Computed values

r²SCAN+U+rVV10 run on FeYF₆ [C2/m] finished: layer thickness between outermost nuclei = 2.55 Å, layer spacing in the crystal = 3.93 Å, shortest contact between layers = 2.69 Å
r²SCAN with HSE06 band edges run on BaSi₇N₁₀ [Pc], N self-interstitial (Nᵢ) finished: unpaired electrons (charge +2) = 1, unpaired electrons (charge +1) = 2, unpaired electrons (charge 0) = 1, unpaired electrons (charge -1) = 0.00, unpaired electrons (charge -3) = 0.00
r²SCAN+rVV10 run on CuCd2GaSe4 [I-42m] finished: volume = 24.8 Å³ per atom
r²SCAN with HSE06 band edges run on La₂OSeF₂ [R3̄m], La vacancy (VLa), 6c site (0, 0, 0.13) finished: transition level above valence band (+1/-2) = 0.90 eV, transition level below conduction band (+1/-2) = 2.86 eV, transition level above valence band (-2/-3) = 1.17 eV, transition level below conduction band (-2/-3) = 2.59 eV
r²SCAN+rVV10 run on SnKP [P6₃mc] finished: energy above hull = 0.0 meV/atom, cohesive energy = 3.11 eV/atom, density = 3.60 g/cm³, formation energy with spin-orbit coupling = -0.464 eV/atom
r²SCAN+rVV10 with HSE06 band edges run on ZrS₂ [R3̄m], N atom occupying a S lattice site (NS), 6c position, (x, y, z) = (0, 0, 0.21), growth chemical potentials minimizing the defect's E_form finished: formation energy with Fermi level at valence band top (charge +1) = 2.11 eV, formation energy with Fermi level at valence band top (charge 0) = 2.11 eV, formation energy with Fermi level at valence band top (charge -1) = 2.13 eV
DD-RSH-CAM run on Hf₃Sr₂O₈ [C2/m], H interstitial (Hᵢ) finished: transition level above valence band (+1/-1) = 5.53 eV, transition level below conduction band (+1/-1) = 2.11 eV
r²SCAN with HSE06 band edges run on Ba2ZnGe2O7 [P-421m], interstitial H, in the growth that favours it most (remark: further charges may be stable) finished: formation energy with Fermi level in mid gap = 0.70 eV
r²SCAN with HSE06 band edges run on Sr2MgTeO6 [C2/m], Te vacancy finished: transition level above valence band (-5/-6) = 3.68 eV, transition level below conduction band (-5/-6) = 0.90 eV
DFT-HSE06 run on vysotskite (PdS) [P42/m], Cl on S's site finished: transition level above valence band (+1/0) = 0.83 eV, transition level below conduction band (+1/0) = 0.02 eV
DFT-r2SCAN run on Ag₃Sn₀.₇₅Sb₀.₂₅ [Pmmn], random solid solution finished: mean nearest neighbour distances (Ag–Sn) = 2.99 Å, mean nearest neighbour distances (Ag–Sb) = 3.02 Å
DFT-r2SCAN run on shimazakiite-4O (Ca₂B₂O₅), (0 0 1) facet, outermost layer O, subsurface Ca, from the bulk band edges finished: electron affinity = 0.89 eV
DFT-HSE06 run on Te3SeO8 [P-1], (001) surface, ending in O over Se, from the bulk band edges finished: electron affinity = 2.79 eV
DFT-r2SCAN run on Zr5Pt0.75Ir2.25 [P63/mcm], random alloy finished: mixing energy = -3.6 meV/atom, interaction parameter = -0.052 eV per shared site, density = 11.04 g/cm³, volume above Vegard's law = 0.0 %
DFT-r2SCAN run on SnSi2O6 [C2/c], (11-1) surface, ending in O over Si finished: filled surface states above valence top = 0.70 eV, tensile surface stress averaged over directions = -0.9 N/m
DFT-r2SCAN run on FeN₂ [Pnnm] finished: volume = 8.1 Å³ per atom